DFT results

When a dilute Nb solute in Hf3AlC in Cmcm is calculated with DFT (r2SCAN), the Nb solution enthalpy is 0.11 eV, the Nb solution enthalpy at saturation is 0.28 eV and the change in supercell volume due to one Nb atom is -4.0 Å^3.

We ran HSE06+D3 on AgMgGaTe3 in C2221 and found that its theoretical Eg^dir is 1.94 eV, its theoretical E_gap with SO coupling is 1.71 eV, its mass density is 5.38 g/cm³ and its decomposition energy ΔEd (compound minus competing phases) is 34 meV atom⁻¹.

When CoNiB in Fmmm is calculated with DFT (r2SCAN), the volume per atom is 8.6 Å^3/atom.

We ran DFT (r2SCAN) on the Hf3Rh4 (07-72) surface in R-3, no. 148 and found that its work function Φ is 3.84 eV.

We ran DFT (r2SCAN) on LiCoN in Pnma, no. 62 and found that its theoretical Eg^dir is 0.33 eV.

We ran DFT-PBEsol on CaHfIr2 in P4/mmm, no. 123 and found that its total magnetic moment per atom is 0.00 Bohr magnetons per atom.

When CaBiCrO5 in Pbca is calculated with DFT (r2SCAN) (remark: the magnetic order is undecided), the maximum on-site magnetic moment is 0.75 Bohr magnetons, the magnetisation μ0M is 0.10 T and the energy of the lowest non-ferromagnetic order relative to the ferromagnetic state is 1 meV per magnetic atom.

When the Y3Pt2Zn3 (001) surface in Cmcm, no. 63 is calculated with DFT (r2SCAN), the specific surface energy is 1.08 J m⁻².

We ran r2SCAN+rVV10 on BiInO2 in P63/mmc, no. 194 (face: (0 0 1), rich: Bi) and found that its (001) surface energy γ for the lowest-energy termination at the bismuth-rich limit is 0.97 J m⁻² and its work function of the energetically preferred (001) termination in the bismuth-rich limit is 3.49 eV.

We ran r2SCAN+rVV10 on ScNi in Pm-3m, no. 221 and found that its total magnetic moment per atom is 0.00 Bohr magnetons per atom.

When Ag7Al3 in Pmmn, no. 59 is calculated with DFT (r2SCAN), the bulk modulus K is 109 GPa.

We ran DFT (r2SCAN) on the Nd2Rh4In3 (100) surface in Cmce, no. 64 and found that its specific surface energy is 1.37 J m⁻².

We ran r2SCAN+rVV10 on the Tl2CdGeTe4 (110) surface in I-42m, no. 121 and found that its specific surface energy is 0.31 J m⁻².

We ran DFT (r2SCAN) on the V7Ga (001) surface in I4/mmm, no. 139 and found that its specific surface energy is 2.21 J m⁻².

We ran the study of doping limits (r2SCAN+rVV10, against HSE06's band edges) on sulvanite Cu3NbTe4 in P-43m and found that its n-type Fermi-level pinning position below the conduction band edge is 0.011 eV and its p-type pinning energy relative to the VBM is -0.19 eV.

When the (101) surface of NaPb2Se3 in Immm is calculated with r2SCAN+rVV10, the specific surface energy is 0.46 J m⁻².